Calculated properties

## wurtzite AlN (P63mc), As on N's site, charge +3, spin 1/2, about C1 symmetry, nucleus: Al with 4 N at 1.86 to 1.91 Å, 4.96 Å from the atom with the most spin
DD-PBE0 on HSE06 geometries results
remark: the isotropic part lacks core polarization
²⁷Al isotropic hyperfine coupling constant: 8.54 MHz
²⁷Al anisotropic hyperfine constant b (A∥ = a + 2b): 2.02 MHz

## α-Al2O3 (R-3c), interstitial Cu, charge +3, spin 1, about S6 symmetry, nucleus: Al with 6 O at 1.80 to 1.98 Å, 2.28 Å from the atom with the most spin, mean of 2 alike
r2SCAN on HSE06 geometries results
remark: the isotropic part lacks core polarization
²⁷Al isotropic hyperfine coupling constant: -4.71 MHz
²⁷Al anisotropic hyperfine constant b (A∥ = a + 2b): 0.66 MHz